Simulation summary

alpha-Al₂O₃, Ta in an interstitial position, charge -1, spin 1, about C1 symmetry, nucleus: O with 4 Al at 1.83 to 1.98 Å, 3.28 Å from the atom with the most spin
functional: PBEsol on HSE06 geometries
remark: this charge is never the stable one; the ground state is unsure
¹⁷O isotropic hyperfine coupling constant: -9.39 MHz
anisotropic ¹⁷O hyperfine coupling constant b (A∥ = a + 2b): -1.49 MHz
eQV_zz/h at the ¹⁷O nucleus: 2.02 MHz
integrated spin magnetization in the atom's Voronoi volume: 0.026 electrons